Computed values

Compound; Space group; Case; Method; Ground-state Bader charge of N [e]; Shift in the QTAIM atomic charge of N from its value in the defect-free crystal [e]
h-BN; P63/mmc; Si on B's site next to Si on B's site, at the measured lattice, charge 0, atom: N with 1 B at 1.43 Å and 2 Si at 1.64 to 1.75 Å, 1.6 Å from the defect; r²SCAN; -2.29; -0.07